Computed values

tetragonal Pd4Pt4Mg (space group I4/mmm, no. 139), (100) slab, 8.3 Å film | MVS | work function 4.76 eV
orthorhombic RuTi3 (space group Cmcm, no. 63), (010) slab, 8.8 Å film | r²SCAN | mean distance to the nearest neighbour 2.597 Å | distance between the film's outermost nuclei 6.544 Å | shortest distance between two atoms 2.558 Å